Computed values

According to optB88-vdW//rev-vdW-DF2, the reaction Mo(EtCp)* + H* → Mo* + EtCpH* on Mo(110) (EtCpH: 1-ethylcyclopentadiene) (remark: the same calculation in rev-vdW-DF2 missed its lab check; the saddle is only one stage's, and another may be higher; DFT didn't follow the whole path) has an activation energy relative to the separately adsorbed reactants of 1.74 eV.